## bare Ni(111), ordered monolayer of the sulfonic acid C12H26O3S (R-SO3H → RSO3* + ½ H2, R = dodecyl), 3.85 molecules per nm², 1 per cell
optB88-vdW on rev-vdW-DF2 geometries results
remark: this kind of calculation missed its lab check; such changes were mostly too negative; noisy by about 0.05 eV
work function shift ΔΦ on coating: -0.35 eV

## the gas-phase ligand exchange TiI4 + In(CH3)3 → Ti(CH3)I3 + In(CH3)2I
PBE0-D3(BJ)//ωB97X-D3(BJ) results
remark: not checked against measurements; part of the path wasn't followed, so the barrier may be higher
singlet TS enthalpy at 298 K with respect to the isolated reactants: 3.5 kJ mol⁻¹

## amorphous InGaZnO_x (In/Ga/Zn molar ratio 5/1/3), O atom (bonded to 1 In, 1 Ga and 1 Zn; 3.04 Å from the defect) at an O vacancy (charge 0; the missing O was bonded to 4 In; nearest metals In at 1.8 Å, In at 1.9 Å, In at 1.9 Å, In at 3.6 Å and In at 3.7 Å)
r2SCAN meta-GGA results
remark: not checked against measurements; a learned potential made the glass; with the core hole its sign may differ
initial-state ΔBE(O 1s) vs. the O mean in the defect-free film: -0.59 eV
initial-state ΔBE(O 1s) vs. the same atom without the defect: -0.10 eV

## 2H-AlN, complex of Ca substituting for Al and Mg substituting for Al, charge +1, spin 3/2, about Cs symmetry, nucleus: Al with 4 N at 1.86 to 1.90 Å, 5.24 Å from the atom with the most spin, mean of 2 alike
DD-PBE0 on HSE06 geometries results
remark: a state with opposed spins is lower; the ground state is unsure; the isotropic part lacks core polarization
²⁷Al isotropic hyperfine coupling constant: -9.14 MHz
²⁷Al dipolar hyperfine coupling b (A_∥ = a_iso + 2b): 0.31 MHz

## an O vacancy near the interface of amorphous Y2O3 on amorphous SiO2, 2.7 Å into the amorphous Y2O3 from interface 1, at a site bonded to 4 Y
r2SCAN meta-GGA results
remark: one site in one model; the glass itself may hold the carrier; the same calculation in HSE06 missed its lab check
trap energy E_T − E_V for the 0/-1 transition, with respect to the a-Y2O3 valence band: 3.63 eV

## tetragonal (P42/nmc) HfO2 with Ba on 6.25% of the cation sites and compensating vacancies on 3.12% of the O sites, clamped to the polar phase's (111) plane at +2% biaxial strain, in its own lowest orientation, one quasi-random Hf30Ba2O62 cell
DFT-LDA results
remark: not checked against measurements; the tetragonal cell is distorted, and is tetragonal only on average
tr(ε_∞)/3: 5.06

## diamond cubic Si [Fd-3m], complex of Ga at a substitutional site and S at a substitutional site, charge 0, spin 1/2, about C3v symmetry
DD-PBE0 on HSE06 geometries results
remark: probably depends on the cell's size
total spin-up minus spin-down population of the Ga atoms: 0.02 electrons
total spin-up minus spin-down population of the S atoms: 0.05 electrons
total spin-up minus spin-down population of the Si atoms: 0.93 electrons

## bare Ru(0001), band of the scissor of CH2 bonded to C and two Ru (2 modes per cell) at the reacting site after the step Et* → CH2=CH2* + H* (earlier: Et is adsorbed alone), 1.0 nm² cell
rev-vdW-DF2 results
remark: not checked against measurements; the product may have lower forms
IR intensity per cell with the field normal to the surface: 2.7 km/mol

## CoSi [P2_13], C atoms randomly occupying interstitial sites, 3.1 per 100 lattice sites, begun with parallel moments
DFT (PBEsol) results
remark: the interstitials may not be on their most stable site
approximate Co share of the projected DOS at the Fermi level: 91 %
approximate Si share of the projected DOS at the Fermi level: 6 %
approximate C share of the projected DOS at the Fermi level: 2 %

## gas-phase ligand exchange MoH2(EtCp)2 + SiH3N(CH3)2 → MoH(N(CH3)2)(EtCp)2 + SiH4
PBE0-D3(BJ)//ωB97X-D3(BJ) results
remark: not checked against measurements
ΔH_rxn at 298 K: 79.4 kJ mol⁻¹

## amorphous GaZnO_x (Ga/Zn = 1/1), Zn atom (bonded to 4 O; 3.65 Å from the defect) at an O vacancy holding one H (charge +1; as H on metal; the missing O was bonded to 1 Ga and 2 Zn; nearest metals Zn at 1.7 Å, Zn at 2.0 Å, Ga at 2.9 Å, Ga at 3.0 Å and Ga at 3.4 Å)
LAK on r2SCAN geometries results
remark: such values missed their lab check; a learned potential made the glass
⁶⁷Zn NMR quadrupolar coupling parameter C_Q: 32.5 MHz

## amorphous InGaZnO_x (In/Ga/Zn molar ratio 3/2/1), In atom (bonded to 5 O; to 6 O without the defect; 2.37 Å from the defect) at an O vacancy (charge 0; the missing O was bonded to 2 In and 2 Ga; nearest metals Ga at 1.7 Å, Ga at 1.8 Å, In at 2.0 Å, In at 2.4 Å and In at 3.5 Å)
LAK on r2SCAN geometries results
remark: such values missed their lab check, which had only other elements; a learned potential made the glass; includes a lasting rearrangement of the glass
nuclear quadrupole interaction constant C_Q(¹¹⁵In): -174 MHz

## zircon (ZrSiO4), complex of F substituting for O and F substituting for O, charge +1, spin 1/2, about C2 symmetry, nucleus: F with 1 Si at 1.66 Å and 2 Zr at 2.32 to 2.51 Å, part of the defect, 2.32 Å from the atom with the most spin, mean of 2 alike
HSE06 hybrid DFT results
remark: this charge is never the stable one
Voronoi atomic spin population ρ: 0.039 electrons
integrated p spin density inside the atomic PAW sphere: 0.003 electrons

## (101)-oriented α-cristobalite SiO2 with surface concentrations of 2.4 × 10¹⁴ OSi(CH3)3/cm² and 2.4 × 10¹⁴ OH/cm², surface C atom (bonded to 3 H, and to B of the adsorbate; 0.5 Å below the adsorbate-free surface's top heavy atom) beside reacted BH3 (turned into CH6B (with CH3 from the slab, on Si)), coverage 0.61 per nm²
HSE06 ΔSCF on r2SCAN+rVV10 geometries results
remark: its lab check passed, but had no case like this; one of several forms of this termination; other products may be lower
binding energy E_b of the carbon 1s level with respect to the vacuum level of the surface without adsorbates (calibrated to one measured line): 288.93 eV

## bare (001)-oriented monoclinic ZrO2 surface, ordered monolayer of the sulfonic acid C4H10O3S (R-SO3H → RSO3* + H*, R = butyl, H* on a surface anion), 2.48 molecules per nm², 2 per cell
BEEF-vdW on rev-vdW-DF2 geometries results
remark: not checked against measurements; the surface may rebuild to a lower form; includes a rearrangement of the surface
ΔE_rxn per molecule (vs uncoated surface + gas, negative if favourable): -2.40 eV

## amorphous InGaO_x (In/Ga = 1/2), In atom (bonded to 5 O; 3.19 Å from the defect) at an O vacancy holding one H (charge -1; as H on metal; the missing O was bonded to 3 Ga; nearest metals Ga at 1.6 Å, Ga at 2.1 Å, Ga at 2.9 Å, In at 3.1 Å and In at 3.4 Å)
r2SCAN meta-GGA results
remark: not checked against measurements; a learned potential made the glass; metals trap two of the electrons, and in HSE06 such forms are almost never as stable as charge +1; includes a lasting rearrangement of the glass; without the cell's charged background, about 0.2 eV higher per unit of positive charge; with the core hole its sign may differ
initial-state ΔBE(In 1s) vs. the In mean in the defect-free film: 0.15 eV
initial-state ΔBE(In 1s) vs. the same atom without the defect: -0.10 eV